Crystal  Case  Method  Remark  Energy of the transition state less that on the clean surface, both relative to the gas [eV]
reaction Ru(tmm)(CO)3* → Ru(tmm)(CO)2* + CO* on Ru(10-15) precovered with 8.9 O per nm²  1.69 nm² cell, tmm: trimethylenemethane  r2SCAN+rVV10//rev-vdW-DF2  the same calculation in rev-vdW-DF2 missed its lab check on clean surfaces' barriers; the layer has a lower arrangement that the search missed; the barrier may be far too high, as the path may not begin at the reactant's lowest pose; the layer rearranges into a higher form than its reference, and a lower one may exist; the search may have missed a lower arrangement of the layer; the clean surface's value is doubtful  2.43